Computed values

Formula; Space group; System; Functional; Volume [Å³ per atom]
Hf2Se3Te; Cm, #8; atomic ordering with P3m1 symmetry; MACE-MPA-0+D3(BJ) (machine-learned potential); 25